{"compound": "bare W(110)", "system": "MoOCl4 adsorbed on a full inhibitor layer of butylphosphonic acid (bound by BuPO3H2 → PC4H10O3* + ½ H2; 5.4 per nm²), 1.48 nm² cell", "method": "transition-state theory on rev-vdW-DF2//r2SCAN+rVV10", "remark": "not checked against measurements; each molecule is taken to wait as the bound ion; the adsorbed precursor is ionized, so this holds only at about one per cell; with estimated vibrations", "Arrhenius activation energy of molecular desorption at 400 °C [eV]": 1.80, "log10 k_des (k_des in s⁻¹) for desorption of the intact molecule at 250 °C": -0.8, "log10 k_des (k_des in s⁻¹) for desorption of the intact molecule at 400 °C": 3.1, "log10 k_des (k_des in s⁻¹) for desorption of the intact molecule at 550 °C": 5.5}
{"compound": "methylated a-SiO₂ (SiOCH model) with 2.8 Si-CH₃ and 1.4 OH per nm²", "system": "(dimethylamino)dimethyl(3,3,3-trifluoropropyl)silane adsorbed, lateral cell area: 1.45 nm²", "method": "transition-state theory on HSE06-D3(BJ)//r2SCAN+rVV10", "remark": "not checked against measurements; one patch of a glass that a learned potential made; the slab may have a lower form", "Arrhenius activation energy of molecular desorption at 250 °C [eV]": 0.86, "log10 k_des (k_des in s⁻¹) for desorption of the intact molecule at 150 °C": 8.6, "log10 k_des (k_des in s⁻¹) for desorption of the intact molecule at 250 °C": 10.5, "log10 k_des (k_des in s⁻¹) for desorption of the intact molecule at 350 °C": 11.9, "log10 k_des (k_des in s⁻¹) for desorption of the intact molecule at 450 °C": 12.8}
{"compound": "a-Al₂O₃ with a surface OH coverage of 7.2 per nm²", "system": "tricarbonyl(trimethylenemethane)ruthenium adsorbed on a full inhibitor layer of ethanol (bound by EtOH + OH* → C2H5O* + H2O; 5.4 per nm²), less one molecule per cell,, lateral cell area: 1.11 nm²", "method": "transition-state theory on ωB97M-V//r2SCAN+rVV10", "remark": "not checked against measurements; one patch of a glass that a learned potential made; the slab has a lower form; with estimated vibrations", "Arrhenius activation energy of molecular desorption at 250 °C [eV]": 0.80, "log10 k_des (k_des in s⁻¹) for desorption of the intact molecule at 150 °C": 9.1, "log10 k_des (k_des in s⁻¹) for desorption of the intact molecule at 250 °C": 11.0, "log10 k_des (k_des in s⁻¹) for desorption of the intact molecule at 350 °C": 12.2}
{"compound": "amorphous Si3N4 with 4.3 NH2 and 4.3 NH per nm²", "system": "tris(dimethylamino)silane adsorbed, 1.16 nm² cell", "method": "transition-state theory on ωB97M-V//r2SCAN+rVV10", "remark": "not checked against measurements; one patch of a glass that a learned potential made; the reference surface relaxed to a lower form; the slab has a lower form", "Arrhenius activation energy of molecular desorption at 250 °C [eV]": 0.80, "log10 k_des (k_des in s⁻¹) for desorption of the intact molecule at 150 °C": 8.6, "log10 k_des (k_des in s⁻¹) for desorption of the intact molecule at 250 °C": 10.4, "log10 k_des (k_des in s⁻¹) for desorption of the intact molecule at 350 °C": 11.7, "log10 k_des (k_des in s⁻¹) for desorption of the intact molecule at 450 °C": 12.5}